First-principles data

According to GGA-PBEsol, neutral Ge on the B site (Ge_B) in Nb2BGe [P6_3/mmc] (supercell size: 32 atoms, reference: pure elements) (remark: doubtful) has an energy of formation of 2.53 eV. According to r²SCAN, a neutral Cd self-interstitial (Cd_i) in Cd4Zn2S3Te3 [P3m1] (supercell size: 36 atoms, reference: pure elements) has an energy of formation of 2.01 eV. According to PET-OMAD-S (machine-learned potential), neutral Sb on the Sc site (Sb_Sc) (14-fold site) in scandium tin antimonide Sc5Sn2Sb [I4/mcm] (supercell size: 32 atoms, reference: pure elements) has an energy of formation of 1.70 eV. At the HSE level, a neutral C vacancy (V_C) in Co2HfCSi [Cmcm] (supercell size: 30 atoms, reference: pure elements) (remark: doubtful: it includes the strain energy of another functional's geometry) shows an energy of formation of 0.38 eV. According to PET-OMat-S (machine-learned potential), a neutral Ag vacancy in a sheet of Ag2RuBr6 (36-atom cell, from the pure elements) has an energy of formation of 0.75 eV. According to rMS-RPBEl, a neutral Si vacancy (V_Si) in ThCr2Si2-type LaCo2Si2 (supercell size: 25 atoms, reference: pure elements) (remark: doubtful: it includes the strain energy of another functional's geometry) has an energy of formation of 3.46 eV. At the r2SCAN+D3(BJ) level, a neutral Ag vacancy (V_Ag) in potassium silver gold phosphide K4AgAuP2 [C2/m] (supercell size: 32 atoms, reference: pure elements) (remark: doubtful: it includes the strain energy of another functional's geometry) shows an energy of formation of 1.32 eV. According to GGA-PBEsol, a neutral Mn-on-Cr antisite in Mn2Cr3AlS8 [R-3m] (28-atom cell, from the pure elements) has an energy of formation of 0.40 eV. According to LDA, a neutral In vacancy (V_In) (next to 1 Ga, 7 In and 5 Mg) in Mg6In8Ga intermetallic [R-3] (supercell size: 30 atoms, reference: pure elements) (remark: doubtful: it includes the strain energy of another functional's geometry) has an energy of formation of 0.51 eV. According to HSE, neutral Ge on the Pt site (Ge_Pt) (5-fold site) in lanthanum platinum silver germanide La2Pt3AgGe4 [P-4m2] (supercell size: 30 atoms, reference: pure elements) (remark: doubtful: it includes the strain energy of another functional's geometry) has an energy of formation of 1.84 eV. At the vdW-DF2 level, a neutral I vacancy (V_I) (site 3 of 3) in thallium indium iodide TlIn4I5 [R-3m] (supercell size: 30 atoms, reference: pure elements) (remark: doubtful: it includes the strain energy of another functional's geometry) shows an energy of formation of 2.67 eV. At the HSE06+D3(BJ) level, a neutral Pt self-interstitial (Pt_i) in hafnium niobium platinum sulfide HfNbPtS6 [P3m1] (supercell size: 36 atoms, reference: pure elements) (remark: doubtful: it includes the strain energy of another functional's geometry) shows an energy of formation of 0.55 eV.